Simulation summary

crystal, symmetry, theory, result
C9H12ClN3O3Zn, "P-1, no. 2", r2SCAN+rVV10, field gradient Vzz (Zn) -2.89 ×10²¹ V/m²; field gradient's asymmetry (Zn) 0.82; quadrupole coupling size (Zn) 8.52 MHz; highest NQR line (Zn) 2.32 MHz; field gradient Vzz (Cl) 9.04 ×10²¹ V/m²; field gradient's asymmetry (Cl) 0.41
Y3IrIn, "Fmmm, no. 69", DFT (r2SCAN), field gradient Vzz (In) -1.28 ×10²¹ V/m²; field gradient's asymmetry (In) 0.92; quadrupole coupling size (In) 23.9 MHz; highest NQR line (In) 3.70 MHz
PuZnPO, "R-3m, no. 166", DFT (r2SCAN), field gradient Vzz (Zn) 3.08 ×10²¹ V/m²; field gradient's asymmetry (Zn) 0.08; quadrupole coupling size (Zn) 9.07 MHz; highest NQR line (Zn) 2.72 MHz; field gradient Vzz (P) 0.57 ×10²¹ V/m²; field gradient's asymmetry (P) 0.40
LaPd2In, "Pmma, no. 51", DFT (r2SCAN), field gradient Vzz (La) 3.32 ×10²¹ V/m²; field gradient's asymmetry (La) 0.03; quadrupole coupling size (La) 16.5 MHz; highest NQR line (La) 3.54 MHz; field gradient Vzz (In) 10.4 ×10²¹ V/m²; field gradient's asymmetry (In) 0.57